DFT results

We ran r2SCAN+rVV10 shifted to the HSE06 gap on BaCu2SiSe3S in P1 and found that its 589 nm index of refraction with vibration direction nearly normal to (001) is 2.46, its principal refractive index at 589 nm (30° from a) is 2.74 and its principal refractive index at 589 nm (60° from a) is 2.79.
We ran r2SCAN+rVV10 shifted to the HSE06 gap on Ba4SbSe2Br in I4/mmm and found that its index of refraction at 589 nm for light polarized perpendicular to the c-axis is 2.56 and its index of refraction for c-polarized light (589 nm) is 2.50.
When K2Ti2Sn2O7 in P-3m1 is calculated with r2SCAN shifted to the HSE06 gap, the index of refraction at 589 nm for light polarized perpendicular to the c-axis is 2.10 and the index of refraction for c-polarized light (589 nm) is 1.92.
We ran r2SCAN+rVV10 shifted to the HSE06 gap on Sn3GeBr8 in R-3m and found that its index of refraction at 589 nm for light polarized perpendicular to the c-axis is 2.51 and its index of refraction for c-polarized light (589 nm) is 2.42.
When C7H10CuN2O6 in P-1 is calculated with r2SCAN+rVV10 shifted to the HSE06 gap, the principal refractive index at 589 nm (18° from a) is 1.60, the 589 nm index of refraction with vibration direction nearly normal to (001) is 2.17 and the n(589 nm) at 28° from the b axis is 2.25.
We ran r2SCAN+U shifted to the HSE06 gap on PbFe2F8 in I-42m and found that its index of refraction at 589 nm for light polarized perpendicular to the c-axis is 1.71 and its index of refraction for c-polarized light (589 nm) is 1.72.
When CsZnInCl4 in P21/m is calculated with r2SCAN+rVV10 shifted to the HSE06 gap, the refractive index at 589 nm at 6° to the c axis is 1.91, the n (E ∥ b, λ = 589 nm) is 1.91 and the n (λ = 589 nm, E nearly ⊥ bc) is 1.95.
When Bi6AmO12 in R-3 is calculated with r2SCAN shifted to the HSE06 gap, the index of refraction at 589 nm for light polarized perpendicular to the c-axis is 1.95 and the index of refraction for c-polarized light (589 nm) is 2.98.
When InGeO3 in C2/c is calculated with r2SCAN shifted to the HSE06 gap, the principal refractive index at 589 nm (9° from a) is 2.14, the n (E ∥ b, λ = 589 nm) is 2.14 and the 589 nm index of refraction with vibration direction nearly normal to (001) is 2.18.
We ran r2SCAN shifted to the HSE06 gap on Y6RhO12 in R-3 and found that its index of refraction at 589 nm for light polarized perpendicular to the c-axis is 2.90 and its index of refraction for c-polarized light (589 nm) is 2.22.
When Ag2SiF8 in C2/m is calculated with r2SCAN shifted to the HSE06 gap, the n (E ∥ b, λ = 589 nm) is 1.66, the principal refractive index at 589 nm (28° from a) is 1.89 and the refractive index at 589 nm at 26° to the c axis is 2.11.
When CsNbS6 in Cc is calculated with r2SCAN+rVV10 shifted to the HSE06 gap, the principal refractive index at 589 nm (19° from a) is 2.47, the n (E ∥ b, λ = 589 nm) is 2.55 and the refractive index at 589 nm at 13° to the c axis is 2.75.
We ran r2SCAN+U shifted to the HSE06 gap on Sr6AlMo3O14 in C2 and found that its principal refractive index at 589 nm (44° from a) is 1.05, its n (E ∥ b, λ = 589 nm) is 1.26 and its refractive index at 589 nm at 43° to the c axis is 2.88.
When TlSr2YCl8 in P2/m is calculated with r2SCAN+rVV10 shifted to the HSE06 gap, the refractive index at 589 nm at 39° to the c axis is 1.74, the principal refractive index at 589 nm (40° from a) is 1.75 and the n (E ∥ b, λ = 589 nm) is 1.78.
When Ba4Mn3HfO12 in R-3m is calculated with r2SCAN+U shifted to the HSE06 gap, the index of refraction at 589 nm for light polarized perpendicular to the c-axis is 2.23 and the index of refraction for c-polarized light (589 nm) is 2.35.
When Sr4NiO6 in R-3c is calculated with r2SCAN+U shifted to the HSE06 gap, the index of refraction at 589 nm for light polarized perpendicular to the c-axis is 2.32 and the index of refraction for c-polarized light (589 nm) is 2.35.
When MnFe3O5 in Cmcm is calculated with r2SCAN+U shifted to the HSE06 gap, the refractive index n along [100] at λ = 589 nm is 2.67, the n (E ∥ b, λ = 589 nm) is 2.34 and the index of refraction for c-polarized light (589 nm) is 2.48.
When Bi(TeO3)I in P21/c is calculated with r2SCAN+rVV10 shifted to the HSE06 gap, the principal refractive index at 589 nm (28° from a) is 2.35, the n (E ∥ b, λ = 589 nm) is 2.44 and the refractive index at 589 nm at 43° to the c axis is 2.62.
We ran r2SCAN+rVV10 shifted to the HSE06 gap on Cs3Sc2Cl9 in R-3c and found that its index of refraction at 589 nm for light polarized perpendicular to the c-axis is 1.78 and its index of refraction for c-polarized light (589 nm) is 1.77.
We ran r2SCAN shifted to the HSE06 gap on CaMg2OsH8 in P-3m1 and found that its index of refraction at 589 nm for light polarized perpendicular to the c-axis is 2.14 and its index of refraction for c-polarized light (589 nm) is 2.11.
We ran r2SCAN+rVV10 shifted to the HSE06 gap on Tl2DyHoSe4 in P2/m and found that its n (E ∥ b, λ = 589 nm) is 2.93, its refractive index n along [100] at λ = 589 nm is 2.93 and its RI (λ = 589 nm, ⊥ ab plane) is 3.06.
We ran r2SCAN+rVV10 shifted to the HSE06 gap on NdSmCl3 in C2/m and found that its n (E ∥ b, λ = 589 nm) is 1.60, its principal refractive index at 589 nm (18° from a) is 1.94 and its refractive index at 589 nm at 45° to the c axis is 2.81.
We ran r2SCAN shifted to the HSE06 gap on KPaGeO5 in C2/c and found that its principal refractive index at 589 nm (14° from a) is 1.78, its n (E ∥ b, λ = 589 nm) is 1.80 and its refractive index at 589 nm at 11° to the c axis is 1.84.
When C20H24Cl4N2O4Pd in P-1 is calculated with r2SCAN+rVV10 shifted to the HSE06 gap, the principal refractive index at 589 nm (29° from a) is 1.65, the n(589 nm) at 27° from the b axis is 1.99 and the refractive index at 589 nm at 5° to the c axis is 2.14.